{"compound": "Ta3Nb5N8", "space_group": "Imm2", "system": "-1.2% uniaxial strain along [001]", "method": "PBE", "maximum distance from Nb to its first-shell neighbors [Å]": 2.228, "mean lateral strain ε_lat [%]": 0.290}
{"compound": "TaNbN2", "space_group": "Pm", "system": "-1% uniaxial strain along [100]", "method": "r²SCAN", "maximum distance from Nb to its first-shell neighbors [Å]": 2.184, "mean lateral strain ε_lat [%]": 0.256}
{"compound": "Nb2VN3", "space_group": "C2/m", "system": "+2% biaxial strain in the (001) plane", "method": "r²SCAN", "maximum distance from Nb to its first-shell neighbors [Å]": 2.229, "εzz (z normal to the (001) plane) [%]": -1.238}
{"compound": "NbW2Mo2", "space_group": "Fmmm", "system": "+1% biaxial strain in the (100) plane", "method": "PBEsol", "maximum distance from Nb to its first-shell neighbors [Å]": 3.252, "εzz (z normal to the (100) plane) [%]": -0.727}
{"compound": "NbRuCo2", "space_group": "Pmm2", "system": "+0.5% uniaxial strain along [100]", "method": "PBEsol", "maximum distance from Nb to its first-shell neighbors [Å]": 2.671, "mean lateral strain ε_lat [%]": -0.178}
{"compound": "NbWAs2P2", "space_group": "Cm", "system": "-1.5% uniaxial strain along [001]", "method": "r²SCAN", "maximum distance from Nb to its first-shell neighbors [Å]": 3.347, "mean lateral strain ε_lat [%]": 0.504}
{"compound": "Li2TaNbO6", "space_group": "Amm2", "system": "at 5 GPa", "method": "PBEsol", "maximum distance from Nb to its first-shell neighbors [Å]": 1.964, "ΔV/V0 [%]": -6.166}
{"compound": "FeNbO4", "space_group": "Cmmm", "system": "-1% biaxial strain in the (001) plane", "method": "PBEsol", "remark": "not the ground state", "maximum distance from Nb to its first-shell neighbors [Å]": 1.996, "εzz (z normal to the (001) plane) [%]": 0.650}
{"compound": "Pb2ScNbO6", "space_group": "Amm2", "system": "+1% uniaxial strain along [100]", "method": "PBEsol", "maximum distance from Nb to its first-shell neighbors [Å]": 1.964, "mean lateral strain ε_lat [%]": -0.321}
{"compound": "ScGe2NbO6", "space_group": "Amm2", "system": "-2% biaxial strain in the (001) plane", "method": "PBE", "maximum distance from Nb to its first-shell neighbors [Å]": 1.988, "εzz (z normal to the (001) plane) [%]": 2.421}
{"compound": "ZrTi2NbSi8", "space_group": "Pm", "system": "-2% uniaxial strain along [100]", "method": "r²SCAN", "maximum distance from Nb to its first-shell neighbors [Å]": 2.889, "mean lateral strain ε_lat [%]": 0.573}
{"compound": "HfNbNO3", "space_group": "P21", "system": "-0.5% biaxial strain in the (001) plane", "method": "r²SCAN", "maximum distance from Nb to its first-shell neighbors [Å]": 2.217, "εzz (z normal to the (001) plane) [%]": 0.379}
{"compound": "NbWO5", "space_group": "Amm2", "method": "PBEsol", "maximum distance from Nb to its first-shell neighbors [Å]": 1.995}
{"compound": "Ti2NbVO8", "space_group": "Pmmm", "system": "-0.5% biaxial strain in the (001) plane", "method": "PBE", "maximum distance from Nb to its first-shell neighbors [Å]": 2.002, "εzz (z normal to the (001) plane) [%]": 0.206}
{"compound": "Nb2V2CN3", "space_group": "Cm", "system": "-2% uniaxial strain along [001]", "method": "PBE", "maximum distance from Nb to its first-shell neighbors [Å]": 2.243, "mean lateral strain ε_lat [%]": 0.594}
{"compound": "TiV2NbO8", "space_group": "Pm", "system": "+3% uniaxial strain along [001]", "method": "PBEsol", "maximum distance from Nb to its first-shell neighbors [Å]": 1.999, "mean lateral strain ε_lat [%]": -1.059}
{"compound": "NbW", "space_group": "Cmmm", "system": "at 3 GPa", "method": "PBE", "maximum distance from Nb to its first-shell neighbors [Å]": 2.800, "ΔV/V0 [%]": -1.237}
{"compound": "R-Nb2O5", "system": "-1% biaxial strain in the (001) plane", "method": "PBE", "remark": "doubtful: the pseudopotential, basis or grid may have caused an error", "maximum distance from Nb to its first-shell neighbors [Å]": 2.317, "εzz (z normal to the (001) plane) [%]": 0.853}
{"compound": "Ta2NbN3", "space_group": "Imm2", "system": "+3.6% uniaxial strain along [001]", "method": "PBEsol", "maximum distance from Nb to its first-shell neighbors [Å]": 2.275, "mean lateral strain ε_lat [%]": -0.699}
{"compound": "TaNb3Se8", "space_group": "P2/m", "system": "+0.75% uniaxial strain along [100]", "method": "PBEsol", "maximum distance from Nb to its first-shell neighbors [Å]": 2.607}
{"compound": "TaNbP2", "space_group": "Pmm2", "system": "-1% biaxial strain in the (010) plane", "method": "r²SCAN", "maximum distance from Nb to its first-shell neighbors [Å]": 2.533, "εzz (z normal to the (010) plane) [%]": 0.822}
{"compound": "HfZrNb2O8", "space_group": "Pmm2", "system": "+1% biaxial strain in the (001) plane", "method": "PBEsol", "maximum distance from Nb to its first-shell neighbors [Å]": 2.364, "εzz (z normal to the (001) plane) [%]": -0.612}
{"compound": "Ta3NbWMo3", "space_group": "Cmm2", "system": "-0.5% biaxial strain in the (001) plane", "method": "PBE", "maximum distance from Nb to its first-shell neighbors [Å]": 2.811, "εzz (z normal to the (001) plane) [%]": 0.518}
{"compound": "Lu4AlNbO10", "space_group": "Cc", "system": "-1.2% biaxial strain in the (100) plane", "method": "PBE", "maximum distance from Nb to its first-shell neighbors [Å]": 1.865, "εzz (z normal to the (100) plane) [%]": 1.034}
{"compound": "NbW2MoSe8", "space_group": "Imm2", "system": "at 3 GPa", "method": "PBE+D3(BJ)", "maximum distance from Nb to its first-shell neighbors [Å]": 2.554, "ΔV/V0 [%]": -4.769}
{"compound": "TaNb3C4", "space_group": "Pmmm", "system": "+1.5% uniaxial strain along [001]", "method": "r²SCAN", "maximum distance from Nb to its first-shell neighbors [Å]": 2.267, "mean lateral strain ε_lat [%]": -0.381}
{"compound": "TaNbAsP", "space_group": "Imm2", "system": "+0.75% biaxial strain in the (001) plane", "method": "r²SCAN", "maximum distance from Nb to its first-shell neighbors [Å]": 2.622, "εzz (z normal to the (001) plane) [%]": -0.683}
{"compound": "Ta2NbAsO10", "space_group": "Pm", "system": "at 15 GPa", "method": "PBE", "maximum distance from Nb to its first-shell neighbors [Å]": 2.206, "ΔV/V0 [%]": -7.441}
{"compound": "ZrNbNi2", "space_group": "Pm", "system": "-3.6% uniaxial strain along [010]", "method": "r²SCAN", "maximum distance from Nb to its first-shell neighbors [Å]": 2.813, "mean lateral strain ε_lat [%]": 1.598}
{"compound": "Nb3MoO8", "space_group": "Cmmm", "system": "-2% biaxial strain in the (100) plane", "method": "r²SCAN", "maximum distance from Nb to its first-shell neighbors [Å]": 2.106, "εzz (z normal to the (100) plane) [%]": 0.947}
{"compound": "MnNbS4", "space_group": "Amm2", "system": "+1.6% biaxial strain in the (100) plane", "method": "rev-vdW-DF2", "maximum distance from Nb to its first-shell neighbors [Å]": 2.476, "εzz (z normal to the (100) plane) [%]": -0.846}
{"compound": "TaNbO4", "space_group": "Cmmm", "system": "at 10 GPa", "method": "PBEsol", "maximum distance from Nb to its first-shell neighbors [Å]": 2.051, "ΔV/V0 [%]": -3.479}